crystal & symmetry & system & theory & result \\
\hline
yttrium scandium oxide Y3ScO6 & R3 & (10-10) in-plane biaxial strain of -0.5% & GGA-PBEsol & a 5.658 Å; c-axis length 14.61 Å; crystallographic density Dx 5.038 g cm⁻³; ⟨dNN⟩ 2.152 Å; shortest center-to-vertex distance in the O coordination polyhedron 2.086 Å; distance from oxygen to the furthest atom in its first coordination sphere 2.343 Å \\
chromium molybdenum nitride CrMoN2 & P3m1 & uniaxial strain ∥ [1-100]: -2% & GGA-PBE & a 5.540 Å; c-axis length 5.421 Å; crystallographic density Dx 8.009 g cm⁻³; ⟨dNN⟩ 2.045 Å; shortest center-to-vertex distance in the Mo coordination polyhedron 2.045 Å; distance from molybdenum to the furthest atom in its first coordination sphere 2.181 Å \\